1. hydroxylated anatase TiO2 (001) facet with 4.7 singly coordinated OH groups per nm², surface Ti atom (bonded to 5 O, and to Cl of the adsorbate; 1.6 Å below the adsorbate-free surface's top heavy atom; one of 2 alike) beside intact adsorbed Si(nPr)Cl3, at a coverage of 0.78/nm²: r²SCAN+rVV10 (remark: the real surface's full reconstruction is left out) minimum bond distance r_min(Ti–O) 1.77 Å, Ti-O bond length (max) 2.14 Å, r(Ti_surf–Cl_ads) 2.50 Å